DFT results

Crystal  Symmetry  Case  Theory  Remark  Result
amorphous In-Ga mixed oxide with a molar In-to-Ga ratio of 1:2  -  Ga atom (bonded to 5 O at 1.85 to 2.16 Å), pristine structure from quench run 1  LAK on r2SCAN geometries  such values missed their lab check; a learned potential made the glass; the sign means little, as η is near 1  gallium-71 quadrupolar coupling C_Q -14.8 MHz
amorphous indium gallium zinc oxide with an atomic ratio of In:Ga:Zn = 1:1:2  -  O atom (bonded to 3 In and 1 Zn; 3.18 Å from the defect) at interstitial H (charge +1; as a hydroxyl; nearest metals Ga at 2.4 Å, Zn at 2.6 Å, Zn at 2.8 Å, Ga at 2.8 Å and In at 3.0 Å)  HSE06 on r2SCAN geometries  such values missed their lab check; a learned potential made the glass  ¹⁷O quadrupolar coupling constant C_Q 2.88 MHz
gas-phase reaction WF3(OH)3 → WF2(OH)3 + F  -  -  ωB97M-V//PBE0-D3(BJ)  -  bond dissociation enthalpy at 298 K 446.1 kJ/mol; ΔG_rxn at 298 K and 1 bar 400 kJ/mol; ΔG_rxn at 500 K and 1 bar 369 kJ/mol; ΔG_rxn at 700 K and 1 bar 339 kJ/mol
α-quartz SiO2(0001) surface with 9.7 geminal OH groups per nm²  -  etch step (*O)2SiCl2 + HF(g) → (*O)SiCl2F + *OH (HF breaking the Si-O back bond), simulation box with 1.44 nm² in-plane area  HSE06-D3(BJ)//r2SCAN+rVV10 with a CCSD(T) cluster correction  not checked against measurements  energy of adsorption before reaction (negative = favourable) -0.42 eV; reaction energy from separated reactants to product 0.15 eV
EtCpH adsorbed on Co(0001)  -  EtCpH: 1-ethylcyclopentadiene  rev-vdW-DF2  -  zero-point energy change on adsorption (ΔZPE) -0.04 eV; net Bader charge of the adsorbate -0.48 e; adsorption-induced work function change at a coverage of one adsorbate per 0.85 nm² -1.22 eV; largest harmonic frequency of the adsorbed species 3047 1/cm
hydroxylated α-Al2O3(0001), with 15.3 bridging OH per nm²  -  ordered monolayer of the silanetriol C12H25F3O3Si (O-H* + R-Si(OH)3 → O-Si(OH)2R* + H2O, R = 12,12,12-trifluorododecyl), 3.41 molecules per nm², 2 per cell  optB88-vdW on rev-vdW-DF2 geometries  this kind of calculation missed its lab check; such changes were mostly too negative; the silanes aren't cross-linked  work function shift relative to the uncoated surface, from the vacuum potential step in the absence of band bending 2.70 eV
M-phase (P21/c) Hf0.5Zr0.5O2 (-111) film with 6 layers of metal ions and vacuum on both sides  -  Hf and Zr in alternate planes, bare, doped with 2 La for Hf and 1 O vacancy per 44 Å² cell, dopants in the middle layers  r2SCAN+rVV10  not checked against measurements; the k-mesh can miss a band edge  higher of the two faces' vacuum levels minus the valence band edge energy 6.82 eV; E_vac − E_VBM at the surface with the lower E_vac 6.50 eV; higher-vacuum-level-side electron affinity 3.64 eV; electron affinity Eea of the termination with the lower vacuum energy 3.32 eV; computed electronic band gap (counting any surface states) 3.18 eV
N at the (11-22)[1-100] symmetric tilt grain boundary in hcp Ru  -  1.06 at/nm² of solute  r2SCAN  this method missed its lab check  strongest-binding-site segregation energy, relative to the most stable site in bulk Ru (negative if bound) -0.66 eV
a-TiO2 (4.1 OH/nm²)  -  MoF6 adsorbed, 1.46 nm² of surface per supercell  optB88-vdW//r2SCAN+rVV10  not checked against measurements; one patch of a glass that a learned potential made  adsorption energy for molecular (undissociated) adsorption, negative if favourable -0.77 eV
palladium-doped penta-PdSe2 monolayer, palladium on the selenium site, free-standing  -  -  dielectric-dependent range-separated hybrid r2SCAN  such values missed their lab check  acceptor ionization energy (0/−) 2.28 eV; (0/−) charge transition level below the CBM 0.52 eV; charge-state transition energy E(0/-1) on the absolute vacuum scale -4.02 eV
single Pd atom on free-standing monolayer 1H-MoS2 with one S of the top layer substituted by O  -  at the top of the penetration barrier  r2SCAN+rVV10  the spin state depends on the k-mesh; the top is a crossing of two electronic states  local magnetic moment on the Pd atom from Hirshfeld partitioning 0.15 μ_B; total spin magnetic moment 0 μ_B
MoSi2  I4/mmm  C11b structure, under a constant hydrostatic pressure of 8 GPa, in tension along [001], other stresses relaxed, stress and strain counted from the hydrostatic state  r2SCAN  -  lowest phonon frequency at 10% tensile strain (small-supercell wavevectors, translational modes excluded, negative if imaginary) 0.62 THz
[Ta(OH)3(H2O)3]²⁺(aq)  -  singlet state, distorted octahedral geometry  B3LYP-D4/C-PCM with no outer waters  -  shortest Ta–OH bond length 1.852 Å; longest Ta–O(hydroxo) distance 1.883 Å; shortest Ta–O(water) distance 2.182 Å; maximum Ta–O(water) bond length 2.190 Å
the reaction MoO(OH)Br2* + H* → MoOBr2* + H2O* on Mo(110)  -  -  harmonic transition-state theory on rev-vdW-DF2  this method missed its lab check on barriers; only an estimate, as no saddle converged; further bonds break past the saddle  log10 of the forward rate constant in s⁻¹ at 200 °C, per site at unit coverages -1.6; log10 of the forward rate constant in s⁻¹ at 300 °C, per site at unit coverages 1.0; log10 of the forward rate constant in s⁻¹ at 400 °C, per site at unit coverages 2.8; log10 of the reverse rate constant in s⁻¹ at 300 °C, per site at unit coverages 12.3
gaseous LaI2(OH)  -  name: hydroxodiiodolanthanum  B2GP-PLYP-D3(BJ)//ωB97X-D3(BJ)  not checked against measurements  ionisation energy (vertical) 9.17 eV; adiabatic IP (cation undergoes rearrangement) 8.24 eV; adiabatic EA 1.28 eV
Cl substituting for Sc at the coincidence interface of Al3Sc(111) with Ta-terminated WC-type TaN(0001)  -  area per solute 0.87 nm², supercell with 1:4 surface cells, rotation angle 0°, in-plane strains in TaN of -1.6% and -1.6%  PBEsol  the same calculation in r2SCAN missed its lab check; an idealized interface, with no sites tried inside the TaN; the conductor would break within itself first  Rice-Wang embrittlement energy per solute atom, signed negative for embrittlers and positive for cohesion enhancers, solute ending up on the Al3Sc fracture surface -1.68 eV
interstitial Al atom in sp²-bonded a-BN  -  in charge state +1, mean value across supercells  r2SCAN+rVV10 on r2SCAN geometries  not checked against measurements; the glass is a bond-switching model; an electronic state is unsure; may be too low, as a lower state was found; a lower path may be missing  overall barrier to travel 10 Å from the most stable position 5.05 eV
gaseous WOF4(PH3)  -  -  PBE0-D3(BJ)  -  molecular dipole moment 3.99 D; energy of the highest-lying occupied molecular orbital -9.14 eV; computed frontier orbital energy gap 5.83 eV; ZPE 102.8 kJ/mol; standard entropy S° at 298 K 431 J/(mol K); harmonic wavenumber of the strongest infrared band 676 1/cm
unsaturated Ge bond with Ge_2Si back-bonds near the SiO2/Si0.25Ge0.75(001) interface, Si0.25Ge0.75 being strain-free  -  0.5 Å into the Si0.25Ge0.75 from interface 2, total charge 0, reaction: Ge• + H2O → Ge-OH + H  r2SCAN  one path at one site in one model; the released atom ends up bonded, not free; not checked against measurements  energy of the reaction-path starting point relative to the neutral dangling bond and H2O at infinite separation -0.20 eV; ETS relative to neutral DB + H2O(g) 1.20 eV; energy of the final state with respect to the neutral dangling bond plus free H2O 0.37 eV
gas-phase dissociative electron attachment e⁻ + AlCl2(OEt) → AlCl(OEt)⁻ + Cl  -  -  r2SCAN-D4//ωB97X-D3(BJ)  not checked against measurements  Eth (thermochemical, 0 K) 3.20 eV
dangling bond of Ge3≡Ge• type near the Ge(001)/HfO2 interface  -  at a depth of 0.4 Å in Ge, measured from interface 1 between its upper (001) face and HfO2  HSE06  one site in one model; this method failed its lab check on Si and SiC  (0/-1) charge transition level above the Ge VBM 0.08 eV; EC − Et (0/-1, Ge) 0.59 eV; Et − Ev (0/-1), a-HfO2 1.96 eV; trap level (0/-1) below EC of a-HfO2 3.60 eV
H⁻ formation from gaseous Rh(O)H2 by electron-induced ion-pair dissociation, leaving Rh(O)H⁺  -  -  PBE0-D3(BJ)//ωB97X-D3(BJ)  not checked against measurements  Eth (thermochemical, 0 K) 10.87 eV
1T-HfS2  P-3m1  N on S's site  r2SCAN+rVV10 with HSE06 band edges  a further charge may be stable; this method missed its lab check  highest stable defect charge state 0.00 e; minimum stable charge q_min -1 e
bcc Li  -  geometry optimized at the r²SCAN level  LAK + Boltzmann transport with a constant mean free path  the same calculation in r2SCAN missed its lab check  ordinary Hall effect (OHE) coefficient at 295 K (weak field, negative for electrons) -1.31 ×10⁻¹⁰ m³/C